| crystal | space group | case | functional | ionization energy [eV] |
|---|---|---|---|---|
| triclinic Na₃LiWO₅(010) surface | P1̄, No. 2 | 11.4 Å thick film | HSE06 hybrid DFT | 5.35 |